Calculated properties

When the (100) surface of CdHg2Se2Te (#36) (19.8 Å slab) is calculated with vdW-DF2 (remark: doubtful: it includes the strain energy of another functional's geometry), the surface energy per unit area is 0.2 J/m2.
When the (11-20) surface of Co3Pd3Ni (#160) (6.5 Å slab) is calculated with vdW-DF2 (remark: doubtful: it includes the strain energy of another functional's geometry), the surface energy per unit area is 1.3 J/m2.
When the (110) surface of LaYRhCu (#216) (4.9 Å slab) is calculated with DFT-r2SCAN, the surface energy per unit area is 0.8 J/m2.
We ran optPBE-vdW on the (110) surface of MnAgZn (#129) (5.9 Å slab) (remark: doubtful: it includes the strain energy of another functional's geometry) and found that its surface energy per unit area is 1.4 J/m2.
We ran WC on the (11-20) surface of CdZn2S2Te (#156) (8.1 Å slab) (remark: doubtful: it includes the strain energy of another functional's geometry) and found that its surface energy per unit area is 0.4 J/m2.
When the (11-20) surface of ScPdGa (P-6m2) (10.9 Å film) is calculated with DFT-PBEsol, the surface energy per unit area is 1.7 J/m2.
We ran DFT-r2SCAN on the (110) surface of Zr3GaN (#63) (12.9 Å slab) and found that its surface energy per unit area is 2.2 J/m2.
When the (11-20) surface of GaAl3P2As2 (#156) (9.8 Å slab) is calculated with r²SCAN+rVV10, the surface energy per unit area is 0.9 J/m2.
We ran DFT-HSE06 on the (11-20) surface of Ti2VC (#194) (7.3 Å slab) (remark: doubtful: it includes the strain energy of another functional's geometry) and found that its surface energy per unit area is 2.1 J/m2.
We ran PBEsol+SOC on the (110) surface of Co3CuAl4 (P2/m) (4.6 Å film) (remark: doubtful: it includes the strain energy of another functional's geometry) and found that its surface energy per unit area is 1.8 J/m2.
We ran r²SCAN+rVV10 on the (010) surface of CoPt5 (#65) (11.6 Å slab) (remark: doubtful: it includes the strain energy of another functional's geometry) and found that its surface energy per unit area is 2.3 J/m2.
We ran DFT-r2SCAN on the (100) surface of MgAg2Cu (I-4m2) (9.8 Å film) and found that its surface energy per unit area is 1.1 J/m2.
We ran SOGGA on the (010) surface of MgPd3P (#11) (5.9 Å slab) (remark: doubtful: it includes the strain energy of another functional's geometry) and found that its surface energy per unit area is 1.3 J/m2.
When the (110) surface of LaCu2SnSb (#129) (8.8 Å slab) is calculated with MACE-MPA-0 (machine-learned potential) (remark: doubtful: the cells may differ in a second way, such as a distortion that only some of them made, so their differences needn't come from the stated change), the surface energy per unit area is 0.7 J/m2.
We ran optB88-vdW on the (100) surface of YZnSn2 (P4/nmm) (4.3 Å film) (remark: doubtful: it includes the strain energy of another functional's geometry) and found that its surface energy per unit area is 1.0 J/m2.
When the (110) surface of MoCo3Al2 (#123) (3.9 Å slab) is calculated with DFT-r2SCAN (remark: doubtful: it includes the strain energy of another functional's geometry), the surface energy per unit area is 2.4 J/m2.
We ran DFT-PBEsol on the (0001) surface of Ni3Sn-type La3Al (P63/mmc) (10.7 Å film) and found that its surface energy per unit area is 0.9 J/m2.
When the (100) surface of HfSe (#109) (10.6 Å slab) is calculated with PET-MAD-S 1.6+D3(BJ) (machine-learned potential), the surface energy per unit area is 1.6 J/m2.
When the (100) surface of AgCuS (Pnma) (15.9 Å film) is calculated with BLYP+D3 (remark: doubtful: it includes the strain energy of another functional's geometry), the surface energy per unit area is 1.5 J/m2.
When the (100) surface of SrZn3 (#59) (8.6 Å slab) is calculated with DFT-PBEsol, the surface energy per unit area is 0.9 J/m2.
When the (101) surface of La5PtZn4 (P4/mmm) (14.5 Å film) is calculated with r²SCAN+SOC (remark: doubtful: it includes the strain energy of another functional's geometry), the surface energy per unit area is 0.9 J/m2.
We ran DFT-PBEsol on the (100) surface of Si2CGe (#42) (12.2 Å slab) and found that its surface energy per unit area is 1.1 J/m2.
We ran DFT-r2SCAN on the (110) surface of Ti3Co2 (#123) (6.2 Å slab) (remark: doubtful) and found that its surface energy per unit area is 2.2 J/m2.
When the (010) surface of LaSc2Ga4 (Immm) (8.3 Å film) is calculated with DFT-HSE06 (remark: doubtful: it includes the strain energy of another functional's geometry), the surface energy per unit area is 1.4 J/m2.
We ran DFT (LDA) on the (10-11) surface of BaGa2Ge2 (P-3m1) (10.0 Å film) (remark: doubtful: it includes the strain energy of another functional's geometry) and found that its surface energy per unit area is 0.5 J/m2.
We ran DFT-HSE06 on the (10-10) surface of Mg2Ge (magnesium germanide) (#189) (12.3 Å slab) (remark: doubtful: it includes the strain energy of another functional's geometry) and found that its surface energy per unit area is 0.9 J/m2.
When the (100) surface of orthorhombic perovskite calcium hafnium sulfide (7.0 Å slab) is calculated with DFT-HSE06, the surface energy per unit area is 0.6 J/m2.
When the (101) surface of La2YSb2 (#127) (7.7 Å slab) is calculated with DFT-HSE06 (remark: doubtful: it includes the strain energy of another functional's geometry), the surface energy per unit area is 1.2 J/m2.
We ran DFT (LDA) on the (10-11) surface of ScCr6Ge6 (#191) (11.5 Å slab) (remark: doubtful: it includes the strain energy of another functional's geometry) and found that its surface energy per unit area is 2.0 J/m2.
We ran DFT-r2SCAN on the (11-20) surface of corundum-type indium(III) oxide (#167) (8.3 Å slab) and found that its surface energy per unit area is 1.5 J/m2.
We ran DFT-PBEsol on the (100) surface of PtNi6Zn2 (#12) (3.8 Å slab) and found that its surface energy per unit area is 2.1 J/m2.
When the (110) surface of Eu2RuH6 (#225) (7.8 Å slab) is calculated with DFT-r2SCAN (remark: doubtful: it includes the strain energy of another functional's geometry), the surface energy per unit area is 0.8 J/m2.